Calculated properties

Compound  Symmetry  Case  Method  Remark  Surface formation energy [J/m^2]  measured
coesite (SiO2)  C2/c  (010) surface  r2SCAN  -  1.5  SiO2 (amorphous): mean surface energy 0.259 J/m² (296 K, surface in air, HF solution calorimetry)
TaDyN$_{2}$ (011)  Pnma, orthorhombic  -  r2SCAN  -  2.0  -
Sn$_{2}$CuSb$_{3}$ (13$\bar{1}$)  Cc, monoclinic  -  r2SCAN  -  0.5  -
Nb$_{2}$HfC$_{2}$ (01$\bar{1}$8)  R$\bar{3}$m, rhombohedral  -  r2SCAN  -  2.4  -
Ba2OTe  P4/nmm  (001) surface  r2SCAN  -  0.2  -
In$_{4}$Sb$_{3}$Se (114)  I$\bar{4}$2m, tetragonal  -  r2SCAN+rVV10  -  0.5  -
Ga$_{5}$Rh$_{3}$Y$_{2}$ (101)  Ibam, orthorhombic  -  r2SCAN  -  1.3  -
HgBeGe$_{2}$As$_{4}$ (100)  I$\bar{4}$, tetragonal  -  r2SCAN  may be polar  0.9  -
KAu3Cd2  Cmcm  (110) surface  r2SCAN  -  0.5  -
Zn$_{4}$NaSb$_{3}$ (11$\bar{2}$0)  P6$_{3}$/mmc, hexagonal  -  PBEsol  -  0.4  -
ZnHg$_{3}$Te$_{4}$ (101)  I$\bar{4}$2m, tetragonal  -  r2SCAN+rVV10  -  0.4  -
LuYO$_{4}$ (01$\bar{1}$2)  P3m1, trigonal  -  r2SCAN+rVV10  may be polar  1.2  -
Fe5AlSi4  P4/mmm  (105) surface, no spin  r2SCAN  -  2.3  -
CaTe$_{2}$O$_{5}$ (011)  P2$_{1}$/c, monoclinic  -  r2SCAN  -  0.4  -
InLuO$_{3}$ (10$\bar{1}$4)  R$\bar{3}$, rhombohedral  -  r2SCAN  -  1.5  -
W$_{3}$Ge$_{4}$ (001)  I4/mmm, tetragonal  -  r2SCAN  -  1.6  -
barium hexatitanate (BaTi$_{6}$O$_{13}$)  P$\bar{1}$, triclinic  (100) facet  r2SCAN  -  0.8  -
Th$_{2}$BaS$_{5}$ (102)  P2$_{1}$/c, monoclinic  -  r2SCAN+rVV10  -  0.8  -
Li2Ni12Si7  P-6  (12-31) surface, no spin  r2SCAN  -  1.7  -
CBTSe (BaCu$_{2}$SnSe$_{4}$)  P3$_{1}$21, trigonal  (10$\bar{1}$4) facet  r2SCAN  -  0.4  -
Cd$_{2}$Hg$_{2}$MgTe$_{5}$ (11$\bar{2}$3)  R3m, rhombohedral  -  r2SCAN+rVV10  -  0.4  -
Zr5ZnSn3  P63/mcm  (11-22) surface  r2SCAN  -  1.6  -
Mg$_{2}$GeSiN$_{4}$ (010)  Pmn2$_{1}$, orthorhombic  -  r2SCAN  -  1.5  -
Zr$_{4}$ScN$_{4}$ (100)  I4/m, tetragonal  -  r2SCAN  -  2.0  -